Simulation summary

[HSEsol] Cs4Ag2VPS8 (P1): enthalpy of formation = -1.0 eV/atom
[HSEsol] CsRb5Te3 (Pnma): enthalpy of formation = -1.1 eV/atom
[r2SCAN+U] Li5Fe3O8 (C222): enthalpy of formation = -1.9 eV/atom
[r2SCAN+rVV10] HfZrSnO5 (P21/c): enthalpy of formation = -3.2 eV/atom
[r2SCAN meta-GGA] Cu2ZnGe2 (R-3m): enthalpy of formation = 0.0 eV/atom
[r2SCAN meta-GGA] Ba3Ir2O9 (P63/mmc): enthalpy of formation = -1.9 eV/atom
[r2SCAN meta-GGA] YGaO2 (Pmmn): enthalpy of formation = -2.7 eV/atom
[r2SCAN+rVV10] Y2BiO5 (P-1): enthalpy of formation = -2.9 eV/atom